When Ge₂SbGaTe₅ [P3m1, No. 156] ((0001) biaxial strain, ε = -1.2%) is calculated with rev-vdW-DF2, the density of states within about 0.2 eV of the Fermi level is 0.327 states/eV per atom, the energy relative to the unstrained cell is 1.874 meV/atom and the mean in-plane stress, positive in tension is -0.866 GPa.

When HfWN2 [P-6m2] (+3% biaxial strain in the (0001) plane) is calculated with DFT (PBEsol), the density of states within about 0.2 eV of the Fermi level is 0.423 states/eV per atom, the mean Fermi velocity is 3.460 10⁵ m/s, the energy relative to the unstrained cell is 29.16 meV/atom and the mean in-plane stress, positive in tension is 14.23 GPa.

When TaW₇ [C2/m, No. 12] ((001) biaxial strain, ε = -2.25%) is calculated with BLYP, the density of states within about 0.2 eV of the Fermi level is 0.423 states/eV per atom.

We ran DFT-LDA on CoPt₂Ni [Pmmm, No. 47] ((001) biaxial strain, ε = -1.5%) and found that its density of states within about 0.2 eV of the Fermi level is 1.324 states/eV per atom, its mean Fermi velocity is 2.940 10⁵ m/s, its spin polarisation near the Fermi level is -28.62 % and its largest spin moment on one atom is 1.737 μB.

When gamma-MoNi₃ (fixed NbNi₃ cell) is calculated with DFT (r2SCAN), the density of states within about 0.2 eV of the Fermi level is 0.794 states/eV per atom.

We ran DFT (PBE) on NbGe₂Sb [R3m, No. 160] (fixed VGe₂Sb cell) and found that its density of states within about 0.2 eV of the Fermi level is 0.531 states/eV per atom and its mean Fermi velocity is 3.599 10⁵ m/s.

When TaSbCl [P3m1, No. 156] is calculated with PBE+D3(BJ) (remark: doubtful), the density of states within about 0.2 eV of the Fermi level is 0.414 states/eV per atom.

We ran TPSS on CoNi₂Sn₆ [I4/mmm, No. 139] ((001) biaxial strain, ε = -1.6%) and found that its density of states within about 0.2 eV of the Fermi level is 0.375 states/eV per atom.

We ran DFT (PBE) on CoCu [P-6m2] (on the lattice of CoPd) and found that its density of states within about 0.2 eV of the Fermi level is 1.098 states/eV per atom, its mean Fermi velocity is 2.958 10⁵ m/s, its spin polarisation near the Fermi level is -68.83 % and its largest spin moment on one atom is 1.754 μB.

We ran SCAN on TiBiSc₂O₆ [R32, No. 155] (remark: doubtful) and found that its density of states within about 0.2 eV of the Fermi level is 0.170 states/eV per atom and its spin polarisation near the Fermi level is 65.39 %.

We ran DFT (r2SCAN) on GeSiCSn [P3m1, No. 156] and found that its density of states within about 0.2 eV of the Fermi level is 0.199 states/eV per atom.

When Au₇Zn [P2/m, No. 10] is calculated with DFT-LDA, the density of states within about 0.2 eV of the Fermi level is 0.274 states/eV per atom.

We ran WC on HfTiN₂ [P4/mmm, No. 123] ((100) biaxial strain, ε = +0.5%) and found that its density of states within about 0.2 eV of the Fermi level is 0.398 states/eV per atom and its mean Fermi velocity is 7.559 10⁵ m/s.

We ran AM05 on calcite-type vanadium borate (ferromagnetic) and found that its density of states within about 0.2 eV of the Fermi level is 0.469 states/eV per atom, its spin polarisation near the Fermi level is 100 % and its largest spin moment on one atom is 1.931 μB.

When TaWO₄ [Cmmm, No. 65] is calculated with DFT-LDA, the density of states within about 0.2 eV of the Fermi level is 0.439 states/eV per atom.

We ran DFT (PBE) on La₂Cu₂Ag [P4/mbm, No. 127] (remark: doubtful) and found that its density of states within about 0.2 eV of the Fermi level is 0.707 states/eV per atom.